Q: What does r2SCAN give for the (0001) surface plane of Hf2ScZr4 (R-3m) (17.9 Å film)?
A: The E_vac − EF is 4.38 eV.

Q: What does HSE06 give for Zr3TiNi4In2Sb2 (C2)?
A: The atomic volume is 18.4 Å^3/atom.

Q: What does HSEsol give for the (110) surface plane of NbSnTa (I4mm) (12.4 Å film) (remark: doubtful: it includes the strain energy of another functional's geometry)?
A: The specific surface energy is 1.97 J/m^2.

Q: What does HSEsol+SOC give for C2Sn2Ta3Ti (P3m1)?
A: The calculated bandgap energy is 0.00 eV.